[vdW-DF3-opt2] Ge₂SeTe(112̄0) surface (R3m), slab thickness = 4.1 Å: electron affinity = 4.2 eV
[DFT-PBEsol] CaZrO₃(101̄1) surface (R3̄), slab thickness = 9.2 Å: electron affinity = 1.5 eV
[DFT (LDA)] CsGaBiH (P3m1), (11-20) surface, 6.8 Å film: electron affinity = 2.8 eV
[DFT-HSE06] CaGeO₃(112̄0) surface (R3̄), slab thickness = 10.3 Å: electron affinity = 2.4 eV
[DFT-HSE06] GaAlP₂(001) surface (P2₁/m), slab thickness = 19.3 Å: electron affinity = 3.7 eV
[r2SCAN-L] CdSn₂O₂Br₂ (C2/m), nanosheet, layer count 2: electron affinity = 3.5 eV
[r2SCAN+D3(BJ)-ATM] KZrF₅(001) surface (Immm), slab thickness = 9.1 Å: electron affinity = 3.2 eV
[DFT (LDA)] KTlSe₂(101) surface (I4/mcm), slab thickness = 13.2 Å: electron affinity = 4.0 eV
[N12-SX] ScPS4, sheet: electron affinity = 4.0 eV
[DFT-HSE06] YLuO₃(112̄0) surface (R3c), slab thickness = 8.5 Å: electron affinity = 1.9 eV
[HSE06+D3] InGaSSe (P3m1), nanosheet, layer count 4 (remark: doubtful): electron affinity = 4.3 eV
[DFT-PBEsol] SrAg5Se4 (Immm), (100) surface, 8.4 Å film: electron affinity = 4.3 eV
[DFT-HSE06] Cs3ReO4 (I-42m), (100) surface, 16.8 Å film: electron affinity = 1.6 eV
[MS-PBEl] Zr₃TiS₈ (R3̄m), nanosheet, layer count 2: electron affinity = 5.4 eV
[HSE12s] VSi2O6 (C2/c), (001) surface, 5.0 Å film (remark: doubtful: this k-mesh is coarse for a metal): electron affinity = 4.6 eV
[HSEsol] MoReS₄ (Pm), nanosheet, layer count 2 (remark: doubtful): electron affinity = 4.4 eV